DFT results

Compound; Symmetry; Theory; Remark; Result
Ti₃NbAl₈; Cm; r2SCAN; -; "mean distance from Ti to its 12 nearest neighbours 2.825 Å; mean distance from Nb to its 12 nearest neighbours 2.834 Å"
Zr₂CrTiMn₂; Cmcm; PBEsol; -; mean distance from Ti to its 12 nearest neighbours 2.736 Å
ScHfZrTi5; Amm2; r2SCAN; -; mean distance from Ti to its 12 nearest neighbours 3.012 Å
TiNbCo16; C2/m; r2SCAN; doubtful; "mean distance from Ti to its 12 nearest neighbours 2.569 Å; mean distance from Nb to its 12 nearest neighbours 2.587 Å"
HfTiNb₄Ga₆; C2/m; r2SCAN; -; "mean distance from Ti to its 12 nearest neighbours 2.851 Å; mean distance from Hf to its 12 nearest neighbours 2.871 Å"
Ta₂TiNi₃Al₁₈; C2; r2SCAN; -; "mean distance from Ti to its 12 nearest neighbours 2.811 Å; mean distance from Ta to its 12 nearest neighbours 2.787 Å"
ZrTiTa₃Si₄; P2₁; r2SCAN; -; "mean distance from Ti to its 12 nearest neighbours 2.983 Å; mean distance from Zr to its 12 nearest neighbours 2.993 Å"
ordered Zr₁.₅Ti₁.₅Sn; Pm; r2SCAN; -; "mean distance from Ti to its 12 nearest neighbours 3.060 Å; mean distance from Zr to its 12 nearest neighbours 3.087 Å"